Task: estimate the HSE06+D3 result for MgPbBr4 in P2/m, monoclinic.
Answer: computed band gap 3.80 eV

Q: What does HSE06@PBE give for a two-dimensional (2D) nanosheet of Sn3S2Se4 in C2/m, monoclinic (number of layers: 1)?
A: The computed band gap is 1.60 eV.

Task: estimate the N12 result for LaLuCu2O5 in Cm, monoclinic.
Answer: computed band gap 0.00 eV

Task: estimate the HSE12s result for the (010) Na6CdGe2 surface in C2/m, monoclinic (7.8 Å thick).
Answer: computed band gap 0.00 eV

Q: What does r²SCAN+SOC give for the (101) surface of SrRh2As2 in I4/mmm (15.2 Å film)?
A: The computed band gap is 0.00 eV.

Q: What does r2SCAN meta-GGA give for CrGa2Sb2 in Ibam, orthorhombic?
A: The computed band gap is 0.00 eV.

Task: estimate the vdW-DF3-opt1 result for the (100) Ba3Au4 surface in Immm, orthorhombic (10.9 Å thick).
Answer: computed band gap 0.00 eV

Q: What does optB88-vdW give for the (11-20) surface of Sn2Ge3C in P3m1 (7.9 Å film) (remark: doubtful: the gap is so narrow that the bands may be crossed or inverted)?
A: The computed band gap is 0.06 eV.

Task: estimate the HISS result for Ca3Pd2 in P4/mbm.
Answer: computed band gap 0.00 eV

Task: estimate the rVV10 result for a two-dimensional (2D) nanosheet of AuSb2S2 in P21/m, monoclinic (number of layers: 1).
Answer: computed band gap 0.00 eV

Q: What does HSE03 give for the (11-20) RuNiCu2 surface in R3m, rhombohedral (6.4 Å thick)?
A: The computed band gap is 0.00 eV.

Task: estimate the HSE06 hybrid DFT result for the (0001) surface of Ir2In3 in P-3m1 (22.0 Å film).
Answer: computed band gap 0.00 eV

Task: estimate the HSE06 hybrid DFT result for the (100) SrBe2N2 surface in I4/mcm, tetragonal (11.2 Å thick).
Answer: computed band gap 2.77 eV

Task: estimate the HSE06 hybrid DFT result for the (001) surface of LuBiO4 in P2/c (10.8 Å film).
Answer: computed band gap 2.56 eV

Task: estimate the HSE06 hybrid DFT result for the (110) surface of CuAuSn in F-43m (10.7 Å film).
Answer: computed band gap 0.00 eV

Task: estimate the rSCAN result for a two-dimensional (2D) nanosheet of In3GaSe4 in Pm, monoclinic (2-layer).
Answer: computed band gap 1.43 eV

Task: estimate the DFT (PBEsol) result for Zr5Cu2In in I4/mmm, tetragonal.
Answer: computed band gap 0.00 eV

Task: estimate the r2SCAN meta-GGA result for Ti4CO3 in Pm-3m, cubic.
Answer: computed band gap 0.00 eV

Q: What does DFT (PBEsol) give for Ge4S6SeTe in R3m, rhombohedral?
A: The computed band gap is 0.00 eV.

Task: estimate the HSE06 hybrid DFT result for ZrPd5Zn4 in P4/mmm.
Answer: computed band gap 0.00 eV

Q: What does DFT (PBEsol) give for SrZnRhSn2 in P4/nmm?
A: The computed band gap is 0.00 eV.

Task: estimate the HSE06 hybrid DFT result for B1 CrN (remark: not the ground state).
Answer: computed band gap 0.00 eV

Q: What does r²SCAN+D3(BJ)-ATM give for the (100) surface of LaPdGe2Si in I4mm (4.4 Å film)?
A: The computed band gap is 0.00 eV.

Q: What does HSE06 hybrid DFT give for the (100) Fr2PtH2 surface in I4/mmm, tetragonal (6.6 Å thick)?
A: The computed band gap is 0.00 eV.